{"compound": "Y3Ge2Se", "space_group": "#71", "method": "r2SCAN meta-GGA", "interband ε2 (3 eV)": 7.6, "interband ε2 (5 eV)": 7.5}
{"compound": "PdTi3Te6", "space_group": "#148", "method": "r2SCAN meta-GGA", "interband ε2 (0.5 eV)": 38, "interband ε2 (0.75 eV)": 36, "interband ε2 (1 eV)": 18, "interband ε2 (1.25 eV)": 15, "interband ε2 (1.5 eV)": 18, "interband ε2 (2 eV)": 12}
{"compound": "Sc2AgSi2", "space_group": "#127", "method": "r2SCAN meta-GGA", "interband ε2 (3 eV)": 9.4, "interband ε2 (5 eV)": 9.5}
{"compound": "Pd8BAs2", "space_group": "#12", "method": "r2SCAN meta-GGA", "interband ε2 (3 eV)": 13, "interband ε2 (5 eV)": 7.4}
{"compound": "CaNi2Sb2", "space_group": "#12", "method": "r2SCAN meta-GGA", "interband ε2 (3 eV)": 11, "interband ε2 (5 eV)": 7.0}
{"compound": "Pd2Cu2Au5", "space_group": "#2", "method": "r2SCAN meta-GGA", "interband ε2 (3 eV)": 9.3, "interband ε2 (5 eV)": 5.0}
{"compound": "AgZnAl", "space_group": "#156", "method": "r2SCAN meta-GGA", "interband ε2 (0.5 eV)": 126, "interband ε2 (0.75 eV)": 136, "interband ε2 (1 eV)": 84, "interband ε2 (1.25 eV)": 57, "interband ε2 (1.5 eV)": 44, "interband ε2 (2 eV)": 26}
{"compound": "FeCu3", "space_group": "#187", "method": "r2SCAN meta-GGA", "interband ε2 (3 eV)": 12, "interband ε2 (5 eV)": 5.6}
{"compound": "TiRuRhIr", "space_group": "#47", "method": "r2SCAN meta-GGA", "interband ε2 (0.5 eV)": 65, "interband ε2 (0.75 eV)": 45, "interband ε2 (1 eV)": 44, "interband ε2 (1.25 eV)": 43, "interband ε2 (1.5 eV)": 32, "interband ε2 (2 eV)": 37}
{"compound": "Mg3Ga2", "space_group": "#127", "method": "r2SCAN meta-GGA", "interband ε2 (0.5 eV)": 71, "interband ε2 (0.75 eV)": 39, "interband ε2 (1 eV)": 25, "interband ε2 (1.25 eV)": 48, "interband ε2 (1.5 eV)": 43, "interband ε2 (2 eV)": 24}
{"compound": "SrPd4Si4", "space_group": "#87", "method": "r2SCAN meta-GGA", "interband ε2 (3 eV)": 18, "interband ε2 (5 eV)": 6.7}
{"compound": "Ba2Zn15Al2", "space_group": "R-3m", "method": "r2SCAN meta-GGA", "interband ε2 (3 eV)": 13, "interband ε2 (5 eV)": 3.5}
{"compound": "Pd4Au3Bi2", "space_group": "#12", "method": "r2SCAN meta-GGA", "interband ε2 (0.5 eV)": 93, "interband ε2 (0.75 eV)": 46, "interband ε2 (1 eV)": 25, "interband ε2 (1.25 eV)": 22, "interband ε2 (1.5 eV)": 24, "interband ε2 (2 eV)": 17}
{"compound": "Rh4Pt4Sn", "space_group": "I4/mmm", "method": "r2SCAN meta-GGA", "interband ε2 (0.5 eV)": 152, "interband ε2 (0.75 eV)": 82, "interband ε2 (1 eV)": 50, "interband ε2 (1.25 eV)": 35, "interband ε2 (1.5 eV)": 29, "interband ε2 (2 eV)": 24}
{"compound": "Zr3AuAl3Si2", "space_group": "P-62m", "method": "r2SCAN meta-GGA", "interband ε2 (3 eV)": 18, "interband ε2 (5 eV)": 12}
{"compound": "Hf5MnZn4", "space_group": "P4/mmm", "method": "r2SCAN meta-GGA", "interband ε2 (3 eV)": 18, "interband ε2 (5 eV)": 9.1}
{"compound": "Pd6CuAl5", "space_group": "#71", "method": "r2SCAN meta-GGA", "interband ε2 (0.5 eV)": 42, "interband ε2 (0.75 eV)": 12, "interband ε2 (1 eV)": 5.2, "interband ε2 (1.25 eV)": 3.0, "interband ε2 (1.5 eV)": 2.2, "interband ε2 (2 eV)": 3.4}
{"compound": "HfNi4Al3", "space_group": "R-3m", "method": "r2SCAN meta-GGA", "interband ε2 (0.5 eV)": 47, "interband ε2 (0.75 eV)": 34, "interband ε2 (1 eV)": 25, "interband ε2 (1.25 eV)": 18, "interband ε2 (1.5 eV)": 17, "interband ε2 (2 eV)": 14}
{"compound": "La2Ag3Zn2", "space_group": "#63", "method": "r2SCAN meta-GGA", "interband ε2 (0.5 eV)": 112, "interband ε2 (0.75 eV)": 71, "interband ε2 (1 eV)": 42, "interband ε2 (1.25 eV)": 30, "interband ε2 (1.5 eV)": 20, "interband ε2 (2 eV)": 14}
{"compound": "NiSn", "space_group": "#191", "method": "r2SCAN meta-GGA", "interband ε2 (3 eV)": 11, "interband ε2 (5 eV)": 10}
{"compound": "PdSnAs2", "space_group": "#12", "method": "r2SCAN meta-GGA", "interband ε2 (0.5 eV)": 27, "interband ε2 (0.75 eV)": 23, "interband ε2 (1 eV)": 24, "interband ε2 (1.25 eV)": 36, "interband ε2 (1.5 eV)": 31, "interband ε2 (2 eV)": 24}
{"compound": "BaLaNi2", "space_group": "#38", "method": "r2SCAN meta-GGA", "interband ε2 (0.5 eV)": 59, "interband ε2 (0.75 eV)": 39, "interband ε2 (1 eV)": 31, "interband ε2 (1.25 eV)": 25, "interband ε2 (1.5 eV)": 21, "interband ε2 (2 eV)": 17}
{"compound": "Cu2TiSn", "space_group": "#59", "method": "r2SCAN meta-GGA", "interband ε2 (3 eV)": 13, "interband ε2 (5 eV)": 12}
{"compound": "europium disilicide (EuSi2)", "space_group": "#191", "method": "r2SCAN meta-GGA", "interband ε2 (3 eV)": 7.9, "interband ε2 (5 eV)": 11}